DFT results

Formula & Space group & System & Method & Remark & Result \\
\hline
GaAu₃Ba & I4mm & - & r2SCAN+SOC & - & E_form -0.61 eV per atom \\
RbSiH₂ & C2 & - & r2SCAN+D4 & - & average electronic part of the relative permittivity 3.217; directionally averaged long-wavelength refractive index 1.794 \\
SnSrRb₂Te₄ & I4̄2m & - & HSE06 & - & V/N 40.2 Å³ per atom \\
In₂Pb₂STe₄ & P3̄m1 & - & HSE06 & - & calculated VBM–CBM gap 0.36 eV \\
VTlK₂Se₄ & I4̄2m & at 1 GPa & PBEsol+DMFT & - & largest paramagnetic-state d-shell local moment at long times 0.000 Bohr magnetons; largest instantaneous d-electron local moment 1.746 Bohr magnetons \\
Zn₄CoMn & P4/mmm & -1% uniaxial strain along [100] & r2SCAN & - & mean density of states in a window of roughly ±0.2 eV centred on EF 0.498 states/eV per atom; spin polarization around the Fermi energy -44.29 %; highest spin moment of any atom 3.949 Bohr magnetons \\
Bi₂AuGa & R3m & at 6 GPa & r2SCAN-L & - & mean density of states in a window of roughly ±0.2 eV centred on EF 0.406 states/eV per atom; mean Fermi velocity ⟨vF⟩ 7.075 10⁵ m/s \\
InAlN₂ & P4̄m2 & +3% uniaxial strain along [100], other dimensions held & SOGGA11 & doubtful & εs 11.4 \\
Zn₂SCl₂ & P3̄m1 & - & r2SCAN+D3(BJ) & doubtful & hole effective mass (harmonic mean over directions) 0.611 m0 \\
Zn₃HfAg₂ & P4/mmm & - & MS2 & doubtful: it includes the strain energy of another functional's geometry & E_form -0.11 eV per atom \\
PdSiGe & Pmn2₁ & - & r2SCAN & without LO-TO splitting & highest phonon wavenumber at q = 0 (without LO–TO splitting) 374 1/cm \\
CaSrBa₂O₄ & P2/m & +3.6% shear strain between [100] and [010] & PBEsol & - & minimum optical phonon frequency ω_min at the Γ point (imaginary modes negative) 41.10 1/cm; average electronic part of the relative permittivity 4.180; directionally averaged long-wavelength refractive index 2.045 \\
MoCaSe₄ & I4₁/a & - & PBEsol & doubtful: differences from other cells or methods may come from unequal k-meshes, smearings or other settings & bulk modulus 37 GPa \\
Au₂Cs₃Br & P4/mmm & - & PBEsol & - & average electronic part of the relative permittivity 4.749; directionally averaged long-wavelength refractive index 2.179; birefringence n∥ − n⊥ relative to the optic axis -0.076 \\
Al₃Ni₂Ti & P4/mmm & - & HSE06 & doubtful: it includes the strain energy of another functional's geometry & E_form -0.66 eV per atom \\
La2PtAgZn4 & Amm2 & - & MS0 & - & mean density of states in a window of roughly ±0.2 eV centred on EF 0.529 states/eV per atom \\